Calculated properties

W2CrCN2 (I4/mmm)
functional: PBEsol
lowest zone-center optical phonon frequency (negative if imaginary): -77.54 cm^-1